Simulation summary

With r2SCAN+rVV10 shifted to the HSE06 gap, we obtain for triclinic Tb₆RhBr₁₀ (space group P1̄, no. 2) a refractive index at 589 nm (at 14° from a) of 1.74, a refractive index at 589 nm (at 36° from c) of 2.04 and a refractive index at 589 nm (at 56° from b) of 2.28. Calculations on trigonal Nb₃SCl₇ (space group P3m1, no. 156) with r2SCAN+rVV10 shifted to the HSE06 gap yield a refractive index at 589 nm (across c) of 2.18 and a refractive index at 589 nm (along c) of 2.53.